crystal	system	theory	remark	log10 of the equilibrium fractional coverage of the molecular (non-dissociated) precursor state at 250 °C, ignoring its reactions
dehydrated amorphous SiO<sub>2</sub> with 1.4 free OH groups per nm² and strained, exposed Si atoms	BCl3 adsorbed, supercell area 1.45 nm², p<sub>gas</sub> = 10 Pa	transition-state theory on rev-vdW-DF2//r2SCAN+rVV10	not checked against measurements; one patch of a glass that a learned potential made; the slab has a lower form	-9.1
β-Si<sub>3</sub>N<sub>4</sub>(0001) covered with Cl (6.0 nm⁻²) and NH (6.0 nm⁻²)	butanethiol adsorbed, supercell area 1.50 nm², p<sub>gas</sub> = 10 Pa	transition-state theory on ωB97M-V//r2SCAN+rVV10	not checked against measurements	-9.1